Computed values

transition-state theory on r²SCAN+rVV10 predicts that MoO2Cl2 adsorbed on O-terminated TiN(111) with 1 ML O on the sites of the next N layer and H on 1/3 of the O atoms (at a gas pressure of 10 Pa, in a 0.93 nm² simulation cell) (remark: not checked against measurements; crowded by its periodic images; the adsorbed molecule is an ion) has a log10 θ$_{eq}$ of the intact molecule at 250 °C, neglecting reactions of -1.3.
r²SCAN+rVV10//rev-vdW-DF2 gives adsorbed AlCl on Rh(111) (remark: the same calculation in rev-vdW-DF2 missed its lab check on binding energies; the slab's lower magnetic state isn't used) a harmonic free energy of adsorption at 10 Pa and 200 °C of -2.69 eV, a harmonic free energy of adsorption at 10 Pa and 300 °C of -2.46 eV and a harmonic free energy of adsorption at 10 Pa and 400 °C of -2.23 eV.
PBE0-D3(BJ) on r²SCAN+rVV10 geometries predicts that one H2 molecule in borophosphosilicate glass with three B and two P to 14 Si (modelled as Si28B6P4O75) (at one cell's bottleneck, in a ring of 5 Si, 1 B, 1 P and 7 O atoms, centred 2.27 Å from the nearest atom of the undisturbed glass, closest contact H to O 2.39 Å) (remark: not checked against measurements; the glass is a bond-switching model; one of the path's saddles is unconfirmed, so the barrier may be too low) has an activation energy for permeation, from the gas phase to the top of the easiest path through the glass of 0.17 eV and an activation energy for diffusion, from the most stable site to the top of the easiest path through the glass of 0.32 eV.
CCSD(T)//ωB97X-D3(BJ) predicts that gaseous BOBr (name: bromooxoboron) (remark: not checked against measurements) has a vertical ionisation energy (VIE) of 12.24 eV, an AIE of 12.17 eV, an adiabatic electron affinity of 0.41 eV and a vertical detachment energy (VDE) of the anion of 2.06 eV.
r²SCAN ΔSCF gives the (C$_\text{O}$–Mg$_\text{Zr}$) defect complex in monoclinic ZrO$_{2}$ (charge +2, on the O site with 3 Zr at 2.05 to 2.16 Å, atom: O with 1 C at 1.31 Å, 1 Mg at 2.22 Å and 2 Zr at 2.47 to 2.65 Å, 1.3 Å from the defect) (remark: such values missed their lab check) an oxygen 1s core-electron binding energy minus its value at the same site in the defect-free lattice of 2.80 eV, an O 1s BE shift referenced to the mean over O sites in the pristine host of 2.58 eV, an O 1s initial-state CLS vs. the equivalent site in defect-free bulk of 2.35 eV and a core-hole screening component of the oxygen 1s XPS chemical shift vs. the same crystallographic site in the defect-free crystal of 0.45 eV.
optB88-vdW//rev-vdW-DF2 predicts that the reaction CH3C(C)O* + O* → CH2C(C)O* + OH* on Ru(10-15) (remark: the same calculation in rev-vdW-DF2 missed its lab check) has an E$_{act}$ vs. separately adsorbed reactants of 1.30 eV.
PBEsol (partly with r²SCAN force constants) + T-matrix and Boltzmann transport gives a vacancy on Ga's site in ZnInGaO4 (R3m) (ordered model, charge -3, no free-carrier scattering, 1e20 defects/cm³, 300 K, relaxation-time approximation) (remark: the same calculation in r2SCAN missed its lab check on dopants that give free carriers; the defect's scattering is probably a little low; the real, disordered material conducts heat much less well; a lower structure may have been missed; this charge state may not be the stable one) a frequency at which the cumulative κ$_{L}$ reaches 50% of its total of 1.3 THz and a phonon MFP Λ at κ$_{cum}$/κ$_{L}$ = 50% of 230 nm.
ωB97X-D3(BJ) predicts that gaseous n-C4F9⁺ (singlet, cation of: nonafluorobutyl radical) has a minimum Hirshfeld charge on a single F atom of -0.06 e, a most positive fluorine Hirshfeld atomic charge of 0.13 e, a minimum Hirshfeld charge on a single C atom of 0.14 e and a most positive carbon Hirshfeld atomic charge of 0.39 e.
PBEsol + Boltzmann transport with a constant mean free path gives Nb$_{7}$As$_{4}$ (C2/m) (r2SCAN-relaxed structure, b < c < a) (remark: not checked against measurements) a [ρ(B) − ρ(0)]/ρ(0) (orbital, B ⊥ J, mean of three axes, Bλ = 100 T nm) of 6.0 %, a [ρ(B) − ρ(0)]/ρ(0) (orbital, B ⊥ J, mean of three axes, Bλ = 1000 T nm) of 110 %, a longitudinal orbital MR (three-axis average, field × mean free path = 100 T nm) of 3.6 % and a longitudinal orbital MR (three-axis average, field × mean free path = 1000 T nm) of 51 %.
PBEsol on HSE06 geometries gives the P$_\text{i}$ defect in 3C-GaP (charge 0, spin 1/2, about Cs symmetry, nucleus: Ga with 4 P at 2.33 to 2.41 Å, 2.78 Å from the atom with the most spin, mean of 2 alike) a ∫(ρ↑ − ρ↓) dV over the atom's Voronoi cell of 0.022 electrons.
ωB97M-V/SMD//B3LYP-D4 predicts that the intermediate in the aqueous oxidation of the Si-Si bond of Si(SiH3)2(OH)-SiH3 (a cluster model of silicon) by HO2⁻ (3 further explicit waters, etchant at 1 mol/L, multistep oxidation; at this point: adduct) has a WBI(Si–Si_leaving) of 0.90, an IAO charge on the central Si atom of 0.78 e and a leaving-silicon IAO charge of 0.28 e.
harmonic transition-state theory on optB88-vdW//rev-vdW-DF2 predicts that Mo(CH$_{2}$CHCH$_{2}$)(CO)* → Mo(CH$_{2}$CHCH$_{2}$)* + CO* on Mo(110) (remark: the same calculation in rev-vdW-DF2 missed its lab check on barriers) has a log10 k$_{f}$(200 °C) in s⁻¹ of 3.2, a log10 k$_{f}$(300 °C) in s⁻¹ of 5.0, a log10 k$_{f}$(400 °C) in s⁻¹ of 6.3 and a log10 of the reverse reaction rate per site in s⁻¹ at unit coverages and 300 °C of 9.4.